Simulation summary

Crystal  Space group  System  Functional  Remark  Result
near-interfacial O vacancy in the am-Al₂O₃/SnO(001) heterostructure  -  7.6 Å into the SnO from interface 2, at a site bonded to 4 Sn  TASK  one site in one model; not converged with the cell's size; the same calculation in HSE06 missed its lab check  effective correlation energy U (charge +1) 0.15 eV
elementary step IrCl(CO)₃* → IrCl(CO)₂* + CO* on Ir(111) at an B precoverage of 21.3 nm⁻²  -  1.03 nm² cell  harmonic transition-state theory on r2SCAN+rVV10//rev-vdW-DF2  the same calculation in rev-vdW-DF2 missed its lab check on clean surfaces' barriers; the surface itself rearranges; an adsorbed state may be short-lived; the barrier may be too high, as the path starts above the reactants' lowest state; the search may have missed a lower arrangement of the layer; may be too fast, as any rise to the separated fragments isn't counted  log10 of the forward rate constant in s⁻¹ (200 °C) 4.3; log10 of the forward rate constant in s⁻¹ (300 °C) 6.4; log10 of the forward rate constant in s⁻¹ (400 °C) 7.8
reaction WFCl₅(g) + e⁻ → WCl₅⁻(g) + F(g)  -  -  CCSD(T)//ωB97X-D3(BJ)  not checked against measurements; some of this molecule's thresholds have a large triples correction  thermochemical threshold energy at 0 K 0.28 eV
hydroxyl-terminated hexagonal La₂O₃(0001) with a surface OH density of 10.0 nm⁻²  -  Al atom (in C2H5Al; bonded to C, and to 3 O of the surface) of the adsorbed product of the step O-H* + O-AlEt2* → (O)2AlEt* + C2H6 (earlier: AlEt3 monomer binds at O-H and loses Et as C2H6), coverage 0.83 per nm²  HSE06 ΔSCF on r2SCAN+rVV10 geometries  its lab check passed, but had no case like this; one of several forms of this termination; the surface is metastable, as it has a lower form; its calibration, in a metal, may not carry over; the product may have lower forms; a little less sure, as it converged slowly  core-level Al 2p3/2 binding energy (from the vacuum level of the adsorbate-free surface, calibrated to one measured line) 76.05 eV
AlMo₃  Pm3̄n, #223  Ge_Al defect  r2SCAN meta-GGA  -  Bader charge of Ge -0.67 e; magnetic moment of Ge 0 μB; relaxation volume -0.4 Å³; shortest Ge-Mo distance 2.76 Å
splitting of surface-bound CH₃O into surface-bound CH₃ and one oxygen adatom on the silicon/titanium-terminated (131) face of C54 TiSi₂ (a-axis shortest, c-axis longest)  -  -  RPBE//rev-vdW-DF2  not checked against measurements  reaction energy (each species adsorbed separately) -0.82 eV
amorphous In-Zn oxide (In:Zn = 1:5)  -  O atom (of a hydroxyl; neighbours Zn at 2.06 Å (which has 4 O), Zn at 2.07 Å (4 O), Zn at 2.09 Å (4 O); H at 0.970 Å; 0.97 Å from the defect) at interstitial H (charge +1; as a hydroxyl; nearest metals Zn at 2.4 Å, Zn at 2.5 Å, Zn at 2.5 Å, Zn at 2.6 Å and Zn at 2.7 Å), 1 eV broadening, energy scale calibrated to ZnO's measured peak  r2SCAN with a full core hole  not checked against measurements; a learned potential made the glass; includes a lasting rearrangement of the glass  peak cross-section of the O K-edge absorption (1st of 2 peaks) 1.40 Mb; peak cross-section of the O K-edge absorption (2nd of 2 peaks) 0.54 Mb
surface reaction N₂H₄(ads) → 2 NH₂(ads) on Mo(321) with 2.4 preadsorbed Cp ligands per nm²  -  1.67 nm² cell  harmonic transition-state theory on r2SCAN+rVV10//rev-vdW-DF2  the same calculation in rev-vdW-DF2 missed its lab check on clean surfaces' barriers; the layer rearranges into a lower form than its reference; the layer has a lower arrangement that the search missed  log10 of the backward rate constant in s⁻¹ (300 °C, per site at unit coverages) -21.7